Calculated properties

At the vdW-DF2 level, CaGeBr4 [#12] (fixed CaGeCl4 cell) shows a calculated lowest direct band-gap energy E_dir of 2.609 eV.
At the HSE06+D3(BJ) level, Au2BrI [#113] (uniaxial [110] strain of +0.5%) (remark: doubtful: it relaxed to a cell whose proportions differ from the given one's by over 8%) shows a calculated lowest direct band-gap energy E_dir of 2.712 eV, a total energy per atom referenced to zero strain of 0.037 meV per atom and a uniaxial normal stress (compression negative) of 0.081 GPa.